DFT results

Task: estimate the DFT-HSE06 result for Ag3(SeO4)Cl (P-43m).
Answer: calculated band gap 2.25 eV